crystal, case, functional, remark, result
"bare tetragonal W2N(001), of the β-Mo2N type", "ordered monolayer of the thiol C8H18S (R-SH → RS* + ½ H2, R = octyl), 5.46 molecules per nm², 1 per cell", BEEF-vdW on rev-vdW-DF2 geometries, not checked against measurements, Φ_bare 4.18 eV
abstraction reaction IrCl(CO)3 + SiH3 → Ir(CO)3 + SiH3Cl in the gas phase, -, PW6B95-D3(BJ)//ωB97X-D3(BJ), the same calculation in ωB97M-V missed its lab check on activation energies; strong spin-orbit coupling is left out, ΔH‡(298 K) relative to separated reactants on the doublet surface -65.6 kJ/mol